Computed values

## monoclinic HfO2 in P21/c, (010) surface, 7.7 Å film
PET-OMat-S (machine-learned potential) results
surface energy: 2.45 J/m²